GaN (P63mc) with Cd on 2.08% of the Ga sites (9.2×10²⁰ cm⁻³), periodic array of neutral dopants, at the undoped r2SCAN lattice, no spin-orbit coupling | TASK on r²SCAN geometries (remark: the same calculation in HSE06 missed its lab check) | rise of the absorption edge (undoped host with as many holes in rigid bands) 0.235 eV | optical effective mass (undoped host with as many holes in rigid bands) 1.41 m_e | unscreened plasma energy (undoped host with as many holes in rigid bands) 0.946 eV
Ge (Fd-3m) with Sb on 3.12% of the Ge sites (1.4×10²¹ cm⁻³), periodic array of neutral dopants, at the undoped r2SCAN lattice, no spin-orbit coupling, conduction band edge taken at L | TASK on r²SCAN geometries (remark: the same calculation in HSE06 missed its lab check; the sampled k-points may miss some valleys) | rise of the absorption edge (undoped host with as many electrons in jellium) 0.659 eV | optical effective mass (undoped host with as many electrons in jellium) 0.193 m_e | unscreened plasma energy (undoped host with as many electrons in jellium) 3.12 eV
Ge-substituted GaAs (F-43m, As-site dopant fraction 6.25%, dopant concentration 1.4×10²¹ cm⁻³), periodic dopants in the neutral charge state, lattice vectors of the r2SCAN-relaxed undoped host, spin-orbit effects omitted | r2SCAN (remark: the same calculation in HSE06 missed its lab check) | rise of the absorption edge (undoped host with as many holes in rigid bands) 0.641 eV | optical effective mass (undoped host with as many holes in rigid bands) 0.435 m_e | unscreened plasma energy (undoped host with as many holes in rigid bands) 2.09 eV
heavily doped InAs (F-43m) with 1.56% substitution of In by Si ([Si] = 2.8×10²⁰ cm⁻³), periodically arranged neutral impurities, cell dimensions from r2SCAN+rVV10 for the undoped crystal, no spin-orbit interaction | TASK on r²SCAN geometries (remark: the same calculation in HSE06 missed its lab check; the sampled k-points may miss some valleys) | rise of the absorption edge (undoped host with as many electrons in jellium) 1.221 eV | optical effective mass (undoped host with as many electrons in jellium) 0.255 m_e | unscreened plasma energy (undoped host with as many electrons in jellium) 1.23 eV
Fd-3m Ge with [Ga_Ge] = 1.4×10²¹ cm⁻³ (3.12% of lattice sites), neutral dopants in a periodic supercell, undoped r2SCAN lattice parameters, without SOC, CBM taken at L | HSE06 on r²SCAN geometries (remark: this method missed its lab check) | rise of the absorption edge (undoped host with as many holes in rigid bands) 0.883 eV | optical effective mass (undoped host with as many holes in rigid bands) 0.318 m_e | unscreened plasma energy (undoped host with as many holes in rigid bands) 2.44 eV
GaAs (F-43m) with Zn on 3.7% of the Ga sites (8.1×10²⁰ cm⁻³), periodic array of neutral dopants, at the undoped r2SCAN lattice, no spin-orbit coupling | r2SCAN (remark: the same calculation in HSE06 missed its lab check) | rise of the absorption edge (undoped host with as many holes in rigid bands) 0.471 eV | optical effective mass (undoped host with as many holes in rigid bands) 0.413 m_e | unscreened plasma energy (undoped host with as many holes in rigid bands) 1.65 eV
Ge (Fd-3m) with P on 1.85% of the Ge sites (8.1×10²⁰ cm⁻³), periodic array of neutral dopants, at the undoped r2SCAN lattice, no spin-orbit coupling, conduction band edge taken at L | TASK on r²SCAN geometries (remark: the same calculation in HSE06 missed its lab check) | rise of the absorption edge (undoped host with as many electrons in rigid bands) 0.584 eV | optical effective mass (undoped host with as many electrons in rigid bands) 0.171 m_e | unscreened plasma energy (undoped host with as many electrons in rigid bands) 2.56 eV
Sn-doped In$_2$O$_3$ (Ia-3, 9.5×10²⁰ cm⁻³, 3.12% of In sites substituted), charge-neutral periodic doping, site bonded to 6 oxygen atoms, cell fixed to the undoped r2SCAN lattice, dopant site symmetry -3, no spin-orbit interaction | TASK on r²SCAN geometries (remark: the same calculation in HSE06 missed its lab check; another form is close in energy, and other methods may prefer it) | rise of the absorption edge (undoped host with as many electrons in rigid bands) 1.128 eV | optical effective mass (undoped host with as many electrons in rigid bands) 0.397 m_e | unscreened plasma energy (undoped host with as many electrons in rigid bands) 1.82 eV
Sn-substituted InGaZnO$_4$ (R3m, 25% of the In sublattice, 3.1×10²¹ cm⁻³), layered Ga/Zn ordering, periodically repeated neutral impurities, r2SCAN lattice of the pure host crystal, spin-orbit coupling not included | LAK on r²SCAN geometries (remark: the same calculation in HSE06 missed its lab check) | rise of the absorption edge (undoped host with as many electrons in rigid bands) 1.960 eV | optical effective mass (undoped host with as many electrons in rigid bands) 0.646 m_e | unscreened plasma energy (undoped host with as many electrons in rigid bands) 2.56 eV
ZnO (P63mc) with F on 2.08% of the O sites (8.8×10²⁰ cm⁻³), periodic array of neutral dopants, at the undoped r2SCAN lattice, no spin-orbit coupling | TASK on r²SCAN geometries (remark: the same calculation in HSE06 missed its lab check) | rise of the absorption edge (undoped host with as many electrons in rigid bands) 1.097 eV | optical effective mass (undoped host with as many electrons in rigid bands) 0.432 m_e | unscreened plasma energy (undoped host with as many electrons in rigid bands) 1.68 eV
Be-substituted GaAs (F-43m, Ga-site dopant fraction 6.25%, dopant concentration 1.4×10²¹ cm⁻³), periodic dopants in the neutral charge state, lattice vectors of the r2SCAN-relaxed undoped host, spin-orbit effects omitted | HSE06 on r²SCAN geometries (remark: this method missed its lab check) | rise of the absorption edge 0.683 eV | optical effective mass of the holes 0.433 m_e | unscreened plasma energy 2.09 eV
S-substituted GaAs (F-43m, As-site dopant fraction 6.25%, dopant concentration 1.4×10²¹ cm⁻³), periodic dopants in the neutral charge state, lattice vectors of the r2SCAN-relaxed undoped host, spin-orbit effects omitted | TASK on r²SCAN geometries (remark: the same calculation in HSE06 missed its lab check) | rise of the absorption edge (undoped host with as many electrons in rigid bands) 0.910 eV | optical effective mass (undoped host with as many electrons in rigid bands) 0.239 m_e | unscreened plasma energy (undoped host with as many electrons in rigid bands) 2.82 eV
heavily doped InAs (F-43m) with 3.12% substitution of As by Si ([Si] = 5.6×10²⁰ cm⁻³), periodically arranged neutral impurities, cell dimensions from r2SCAN+rVV10 for the undoped crystal, no spin-orbit interaction | r2SCAN (remark: the same calculation in HSE06 missed its lab check) | rise of the absorption edge (undoped host with as many holes in rigid bands) 0.396 eV | optical effective mass (undoped host with as many holes in rigid bands) 0.473 m_e | unscreened plasma energy (undoped host with as many holes in rigid bands) 1.27 eV
ZnO (space group P63mc) with 2.08% Hf occupancy of the Zn sites (8.8×10²⁰ Hf atoms per cm³), periodic dopants in the neutral charge state, lattice vectors of the r2SCAN-relaxed undoped host, spin-orbit effects omitted | TASK on r²SCAN geometries (remark: the same calculation in HSE06 missed its lab check) | rise of the absorption edge (undoped host with as many electrons in rigid bands) 1.584 eV | optical effective mass (undoped host with as many electrons in rigid bands) 0.506 m_e | unscreened plasma energy (undoped host with as many electrons in rigid bands) 2.19 eV
heavily doped InAs (F-43m) with 3.7% substitution of As by Se ([Se] = 6.6×10²⁰ cm⁻³), periodically arranged neutral impurities, cell dimensions from r2SCAN+rVV10 for the undoped crystal, no spin-orbit interaction | TASK on r²SCAN geometries (remark: the same calculation in HSE06 missed its lab check) | rise of the absorption edge (undoped host with as many electrons in rigid bands) 1.403 eV | optical effective mass (undoped host with as many electrons in rigid bands) 0.264 m_e | unscreened plasma energy (undoped host with as many electrons in rigid bands) 1.85 eV
heavily doped InAs (F-43m) with 3.12% substitution of As by Ge ([Ge] = 5.6×10²⁰ cm⁻³), periodically arranged neutral impurities, cell dimensions from r2SCAN+rVV10 for the undoped crystal, no spin-orbit interaction | HSE06 on r²SCAN geometries (remark: this method missed its lab check) | rise of the absorption edge (undoped host with as many holes in rigid bands) 0.387 eV | optical effective mass (undoped host with as many holes in rigid bands) 0.450 m_e | unscreened plasma energy (undoped host with as many holes in rigid bands) 1.30 eV
β-Ga$_2$O$_3$ (space group C2/m) doped with 6.3×10²⁰ cm⁻³ F substituting for 1.11% of the O, ordered neutral dopants, 3 Ga neighbors (1 tetrahedral), undoped-host lattice (r2SCAN), site sym. m, w/o SOC | r2SCAN (remark: the same calculation in HSE06 missed its lab check; another form is close in energy, and other methods may prefer it) | rise of the absorption edge (undoped host with as many electrons in rigid bands) 0.845 eV | optical effective mass (undoped host with as many electrons in rigid bands) 0.390 m_e | unscreened plasma energy (undoped host with as many electrons in rigid bands) 1.50 eV
InGaZnO$_4$ (R3m) doped with silicon to 7.7×10²⁰ atoms/cm³ (6.25% of the indium sites), layered Ga/Zn ordering, periodically repeated neutral impurities, r2SCAN lattice of the pure host crystal, spin-orbit coupling not included | LAK on r²SCAN geometries (remark: the same calculation in HSE06 missed its lab check) | rise of the absorption edge (undoped host with as many electrons in rigid bands) 0.979 eV | optical effective mass (undoped host with as many electrons in rigid bands) 0.394 m_e | unscreened plasma energy (undoped host with as many electrons in rigid bands) 1.64 eV
InGaZnO$_4$ (R3m) doped with germanium to 7.7×10²⁰ atoms/cm³ (6.25% of the gallium sites), layered Ga/Zn ordering, periodically repeated neutral impurities, r2SCAN lattice of the pure host crystal, spin-orbit coupling not included | LAK on r²SCAN geometries (remark: the same calculation in HSE06 missed its lab check) | rise of the absorption edge (undoped host with as many electrons in rigid bands) 0.979 eV | optical effective mass (undoped host with as many electrons in rigid bands) 0.394 m_e | unscreened plasma energy (undoped host with as many electrons in rigid bands) 1.64 eV
β-Ga2O3 (C2/m) with H on 1.67% of the O sites (9.5×10²⁰ cm⁻³), periodic array of neutral dopants, site beside 3 Ga (1 of them tetrahedral), at the undoped r2SCAN lattice, site symmetry m, no spin-orbit coupling | r2SCAN (remark: the same calculation in HSE06 missed its lab check; another form is close in energy, and other methods may prefer it) | rise of the absorption edge (undoped host with as many electrons in rigid bands) 1.048 eV | optical effective mass (undoped host with as many electrons in rigid bands) 0.426 m_e | unscreened plasma energy (undoped host with as many electrons in rigid bands) 1.76 eV
heavily doped InP (F-43m) with 3.7% substitution of In by Si ([Si] = 7.3×10²⁰ cm⁻³), periodically arranged neutral impurities, cell dimensions from r2SCAN+rVV10 for the undoped crystal, no spin-orbit interaction | TASK on r²SCAN geometries (remark: the same calculation in HSE06 missed its lab check) | rise of the absorption edge (undoped host with as many electrons in rigid bands) 0.842 eV | optical effective mass (undoped host with as many electrons in rigid bands) 0.289 m_e | unscreened plasma energy (undoped host with as many electrons in rigid bands) 1.86 eV
heavily doped GaAs (F-43m) with 3.7% substitution of As by Si ([Si] = 8.1×10²⁰ cm⁻³), periodic dopants in the neutral charge state, lattice vectors of the r2SCAN-relaxed undoped host, spin-orbit effects omitted | LAK on r²SCAN geometries (remark: the same calculation in HSE06 missed its lab check) | rise of the absorption edge (undoped host with as many holes in rigid bands) 0.454 eV | optical effective mass (undoped host with as many holes in rigid bands) 0.431 m_e | unscreened plasma energy (undoped host with as many holes in rigid bands) 1.61 eV
InP (F-43m) with Ge on 3.12% of the P sites (6.1×10²⁰ cm⁻³), periodic array of neutral dopants, at the undoped r2SCAN+rVV10 lattice, no spin-orbit coupling | HSE06 on r²SCAN geometries (remark: this method missed its lab check) | rise of the absorption edge (undoped host with as many holes in rigid bands) 0.337 eV | optical effective mass (undoped host with as many holes in rigid bands) 0.496 m_e | unscreened plasma energy (undoped host with as many holes in rigid bands) 1.31 eV
GaN (space group P63mc) with 2.08% Zn occupancy of the Ga sites (9.2×10²⁰ Zn atoms per cm³), periodic dopants in the neutral charge state, lattice vectors of the r2SCAN-relaxed undoped host, spin-orbit effects omitted | TASK on r²SCAN geometries (remark: the same calculation in HSE06 missed its lab check) | rise of the absorption edge 0.139 eV | optical effective mass of the holes 1.59 m_e | unscreened plasma energy 0.892 eV